First-principles data

[LAK on r2SCAN geometries] amorphous InGaZnO4 (cooled at 3 K/ps), Ga atom (bonded to 5 O; 3.39 Å from the defect) at an O vacancy holding one H (charge +1; as H on metal; the missing O was bonded to 3 In; nearest metals In at 1.9 Å, In at 2.2 Å, In at 2.3 Å, Ga at 2.9 Å and Ga at 3.5 Å) (remark: such values missed their lab check; a learned potential made the glass): quadrupole coupling C_Q of ⁷¹Ga = 8.8 MHz
[r2SCAN+rVV10] Ge(100)-(2×1) with H-Ge-Ge-H surface dimers (one H per dimer atom), reaction Ge-H* + PH3 → Ge-PH2* + H2, 1.28 nm² cell (remark: not checked against measurements): reaction energy (from the separated reactants to the adsorbed products) = -0.34 eV, reaction energy (from the separated reactants to the separated products) = -0.32 eV, desorption energy of the gaseous product = 0.02 eV
[PBEsol ΔSCF on r2SCAN+rVV10 geometries] hydroxylated m-HfO₂(001) slab with 7.6 bridge-bonded OH per nm² of surface, C atom (in C6H17HfN2O; bonded to 3 H and N; one of 2 alike) of the adsorbed product of the step O-Hf(NEtMe)3* + H2O → O-Hf(NEtMe)2(OH)* + HNEtMe (earlier: Hf(NEtMe)4 binds at O-H and loses NEtMe as HNEtMe), coverage 0.95 per nm² (remark: not checked against measurements; the product may have lower forms): core-level C 1s binding-energy shift (relative to C bonded to 3 H and N in gaseous Hf(NEtMe)4) = -0.48 eV
[r2SCAN] amorphous indium gallium oxide with an atomic In:Ga ratio of 1:5, O atom (bonded to 3 Ga; 3.42 Å from the defect) at interstitial H (charge -1; as a hydroxyl; nearest metals Ga at 2.6 Å, Ga at 2.6 Å, In at 2.8 Å, Ga at 3.1 Å and Ga at 3.1 Å) (remark: not checked against measurements; a learned potential made the glass; metals trap two of the electrons, and in HSE06 such forms are almost never as stable as charge +1; without the cell's charged background, about 0.2 eV higher per unit of positive charge; with the core hole its sign may differ): initial-state O 1s binding-energy shift (relative to its element's mean in the defect-free film) = -0.20 eV, initial-state O 1s binding-energy shift (relative to the same atom without the defect) = 0.00 eV